At the GGA-PBE level, a zirconium substitutional on tungsten in D019 WCo3 (No. 194) (1 out of 6) shows a substitutional energy of -0.44 eV. According to HSE06@PBE, ordered AlAs0.5Sb0.5 (No. 115) has a calculated widest DOS gap near the Fermi level E_F of 1.295 eV and a calculated E_gap (HOMO-LUMO) of 1.295 eV. According to GGA-PBEsol, ScBi2GaO6 (No. 146) has a cell length a of 5.616 angstrom and a lattice parameter c of 14.02 angstrom. According to GGA-PBEsol, the (10-10) surface of hexagonal diamond Sn (P63/mmc) (8.0 Å film, hydrogen-capped) has a distance between the slab's top and bottom atomic planes, not counting H of 5.208 angstrom and a closest contact distance among atoms other than hydrogen of 2.808 angstrom.